Simulation summary

Crystal & Case & Theory & Remark & Result \\
\hline
Ge(100)-(2×1), with one Cl on each dimer atom & one impact of a neutral 25 eV Ar atom, incident along the normal, aimed at a point 0.1 Å from the highest atom, which is Cl, on a line that passes 0.10 Å from Cl 2.0 Å above the top and 0.69 Å from Ge at the top, slab at 0 K & r2SCAN molecular dynamics & one trajectory, not a mean & E$_{kin}$ of the remaining atoms at the final time step (499 fs) 7.31 eV; ΔPE at the last time step (499 fs) 12.94 eV; energy lost to the surrounding solid (modeled as damping) by the end of the simulation at 499 fs 3.94 eV \\
bare Si(100)-p(2×2) surface with asymmetric dimers & one impact of a neutral 25 eV Ar atom, incident at 30° from the normal, on a line that passes 0.69 Å from Si at the top and 1.27 Å from Si 1.4 Å below the top, slab at 0 K & r2SCAN molecular dynamics & one trajectory, not a mean & E$_{kin}$ of the remaining atoms at the final time step (500 fs) 6.21 eV; ΔPE at the last time step (500 fs) 8.86 eV; energy lost to the surrounding solid (modeled as damping) by the end of the simulation at 500 fs 8.00 eV \\